Computed values

| Crystal | System | Functional | Result |
|---|---|---|---|
| the product complex of the gas-phase silylation Ni(CH2CHCH2)Cp + Si2H6 → Ni(SiH3)Cp + SiH3CH2CHCH2 | singlet | ωB97X-D3(BJ) | S − ΣS(free reactants) at 298 K, 1 bar -172.1 J/(mol K); bond length d_C–Si of the additional bond between the two reacting species 2.88 angstrom; Mayer bond index of the additional C–Si bond joining the two reactants 0.13; net charge of the first reactant fragment from Hirshfeld population analysis 0.02 e |
| intermediate formed when TiF4 undergoes gas-phase ligand exchange with Al(CH3)2Cl to yield TiClF3 and Al(CH3)2F | singlet, with both the old and the new bonds | ωB97X-D3(BJ) | S − ΣS(free reactants) at 298 K, 1 bar -165.6 J/(mol K); net charge of the first reactant fragment from Hirshfeld population analysis -0.09 e |
| reactant complex (RC) for MoOF4 + Si(NH2)4 → MoO(NH2)F3 + SiF(NH2)3 in the gas phase | singlet; second reactant: a molecular model of an amino group; surface modeled: silicon nitride | ωB97X-D3(BJ) | S − ΣS(free reactants) at 298 K, 1 bar -153.2 J/(mol K); net charge of the first reactant fragment from Hirshfeld population analysis -0.15 e |
| intermediate in the gas-phase protonolysis reaction TaI5 + N2H4 → Ta(NH2NH)I4 + HI | singlet, whose only reacting bonds are the old H-N and the new Ta-N | ωB97X-D3(BJ) | S − ΣS(free reactants) at 298 K, 1 bar -173.8 J/(mol K); bond length d_I–H of the additional bond between the two reacting species 2.36 angstrom; Mayer bond index of the additional I–H bond joining the two reactants 0.27; net charge of the first reactant fragment from Hirshfeld population analysis -0.33 e |
| reactant complex of the gas-phase abstraction Ru(PhEt)(chd) + H → Ru(cyclo[C(CHCH3)CHCHCHCHCH])(chd) + H2 | doublet; PhEt: ethylbenzene, chd: 1,3-cyclohexadiene | ωB97X-D3(BJ) | S − ΣS(free reactants) at 298 K, 1 bar -97.9 J/(mol K); bond length d_Ru–H of the additional bond between the two reacting species 1.62 angstrom; Mayer bond index of the additional Ru–H bond joining the two reactants 0.83; net charge of the first reactant fragment from Hirshfeld population analysis 0.10 e; net spin population on the first reactant fragment 0.93 |
| entrance-channel complex of the gas-phase Ni(CH2CHCH2)2 + Al(CH3)3 → Ni(CH2CHCH2)(CH3) + Al(CH2CHCH2)(CH3)2 exchange reaction | singlet | ωB97X-D3(BJ) | S − ΣS(free reactants) at 298 K, 1 bar -173.0 J/(mol K); bond length d_Ni–Al of the additional bond between the two reacting species 2.71 angstrom; Mayer bond index of the additional Ni–Al bond joining the two reactants 0.16; net charge of the first reactant fragment from Hirshfeld population analysis 0.17 e |
| intermediate formed when MoF5 undergoes gas-phase ligand exchange with BH3 to yield MoHF4 and BH2F | doublet, with both the old and the new bonds | ωB97X-D3(BJ) (ωB97X-V for some structures) | S − ΣS(free reactants) at 298 K, 1 bar -154.3 J/(mol K) |
| an intermediate of the gas-phase ligand exchange IrF6 + Zn(C2H5)2 → Ir(C2H5)F5 + Zn(C2H5)F | quartet, whose only reacting bonds are the old Ir-F and the new Zn-F | ωB97X-D3(BJ) | S − ΣS(free reactants) at 298 K, 1 bar -116.9 J/(mol K); bond length d_F–Zn of the additional bond between the two reacting species 2.05 angstrom; Mayer bond index of the additional F–Zn bond joining the two reactants 0.31; net charge of the first reactant fragment from Hirshfeld population analysis -0.42 e; net spin population on the first reactant fragment 2.01 |
| pre-reactive complex of the abstraction AlF3 + SiCl3 → AlF2 + SiCl3F in the gas phase | doublet | ωB97X-D3(BJ) | S − ΣS(free reactants) at 298 K, 1 bar -142.9 J/(mol K); bond length d_Al–Cl of the additional bond between the two reacting species 2.38 angstrom; Mayer bond index of the additional Al–Cl bond joining the two reactants 0.48; net charge of the first reactant fragment from Hirshfeld population analysis -0.27 e; net spin population on the first reactant fragment 0.05 |
| reactant-complex minimum on the gas-phase potential energy surface for the oxidative addition Ni(CO)3 + Si2H6 → Ni(SiH3)2(CO)3 | singlet | ωB97X-D3(BJ) | S − ΣS(free reactants) at 298 K, 1 bar -144.9 J/(mol K); bond length d_Ni–H of the additional bond between the two reacting species 1.62 angstrom; Mayer bond index of the additional Ni–H bond joining the two reactants 0.31; net charge of the first reactant fragment from Hirshfeld population analysis 0.00 e |
| intermediate of the gas-phase ligand exchange CoCp2 + AlCl3 → CoCpCl + AlCpCl2 | doublet, with both the old and the new bonds | ωB97X-D3(BJ) | S − ΣS(free reactants) at 298 K, 1 bar -169.1 J/(mol K); net charge of the first reactant fragment from Hirshfeld population analysis 0.21 e; net spin population on the first reactant fragment 0.98 |
| product complex of the gas-phase protolysis Mo(N(CH3)2)4 + HCl → Mo(N(CH3)2)3Cl + HN(CH3)2 | singlet | ωB97X-D3(BJ) | S − ΣS(free reactants) at 298 K, 1 bar -144.3 J/(mol K); net charge of the first reactant fragment from Hirshfeld population analysis 0.21 e |